At the r2SCAN on r2SCAN+rVV10 geometries level, a surface Mo atom (bonded to 2 O and 10 Mo, and to O of the adsorbate; 1.1 Å below the adsorbate-free surface's top heavy atom) beside intact adsorbed EtOH on Mo(110), with half a layer of O in threefold hollows (2×1) (coverage 0.89 per nm²) shows an atoms-in-molecules (AIM) charge on Mo in the ground state of 0.71 e and a Q_Bader of Mo (final state, incl. core-hole charge) of 0.25 e.
According to DD-PBE0 on HSE06 geometries, the point defect Oᵢ in monoclinic HfO₂ (P2₁/c, No. 14) (charge -1, spin 1/2, about C1 symmetry, nucleus: Hf with 7 O at 2.05 to 2.25 Å, 3.17 Å from the atom with the most spin) (remark: this charge is never the stable one; the isotropic part lacks core polarization) has a Hf-177 isotropic HFCC of -10.3 MHz and a ¹⁷⁷Hf anisotropic hyperfine parameter b (A∥ = a + 2b) of -0.37 MHz.
According to HSE06 on r2SCAN geometries, an In atom (neighbours O at 2.19, 2.20, 2.24, 2.24 and 2.24 Å; H at 1.85 Å; nearest metal In at 3.28 Å; 1.85 Å from the defect) at interstitial H (charge -1; as H on metal; nearest metals In at 1.9 Å, In at 2.3 Å, In at 2.9 Å, Ga at 3.1 Å and Ga at 3.4 Å) in amorphous 10:1:1 indium-gallium-zinc oxide (remark: such values missed their lab check, which had only other elements; a learned potential made the glass; usually not the lowest form at this charge) has a ¹¹⁵In quadrupolar coupling constant C_Q of 245 MHz and a quadrupole asymmetry parameter η of 0.79.
At the ωB97M-V/SMD//B3LYP-D4 with no outer waters level, [Ag(CH₂N₅)(H₂O)](aq) (linear, singlet, ligand bound by 1 ring N; ligand, in any protonation state: 5-aminotetrazolate) shows a highest occupied orbital eigenvalue εH of -8.691 eV, a LUMO level (possibly a diffuse orbital) of 0.525 eV, a solvation energy ΔE_solv in implicit solvent of -154.9 kJ mol⁻¹ and an electric dipole moment (μ) of 17.38 D.
At the r2SCAN + Landauer transport level, phosphorus substituted for nickel at the (011) twin boundary in MnP-structured NiSi (solute coverage 1.51 atoms/nm²) (remark: this method missed its lab check on pure metals' clean boundaries; may not be converged) shows an impurity-induced excess boundary resistance (resistance × area) of 0.050 fΩ m², an AR of 1.89 fΩ m², an average probability of electron reflection of 51.5 % and an area-normalized Landauer conductance of 0.2730 ×10¹⁵ S/m².
According to LDA on r2SCAN+rVV10 geometries, a free-standing (110) film of 6 cation layers cut from tetragonal (P42/nmc) Hf0.5Zr0.5O2 (indexed on a 3.6 × 3.6 × 5.2 Å cell, Hf and Zr in alternate planes, at +3% biaxial strain, bare, held to its symmetry) (remark: not checked against measurements) has an E_bulk(parent crystal, same strain) − E_bulk(monoclinic P21/c, unstrained) of 212.5 meV per cation.
According to r2SCAN+rVV10, Ti-site co-substituted CaTiO₃ perovskite (1 Y + 1 Nb, 8-f.u. cell) (minimum-energy configuration among those sampled, fully optimized, P1 symmetry, a ≤ b ≤ c in pseudocubic notation) (remark: not checked against measurements; includes local shifts around the defects) has a mean polar off-centring of titanium along the a axis of 0.038 Å, a mean Ti polar displacement ⟨ub⟩ of 0.014 Å and a mean Ti polar displacement ⟨uc⟩ of 0.012 Å.
At the LAK + Boltzmann transport with a constant relaxation time level, Ca₃Hg₂ (P4/mbm, No. 127) (r2SCAN-relaxed structure) (remark: the same calculation in r2SCAN missed its lab check on Hall coefficients for a constant mean free path) shows an ordinary Hall coefficient R0 at 295 K in a weak field parallel to a (negative for electron-like carriers) of -0.518 ×10⁻¹⁰ m³/C, a 295 K low-field ordinary Hall coefficient (B along c, electrons negative, holes positive) of 5.73 ×10⁻¹⁰ m³/C and a directionally averaged low-field Hall coefficient R0 at T = 295 K of 1.56 ×10⁻¹⁰ m³/C.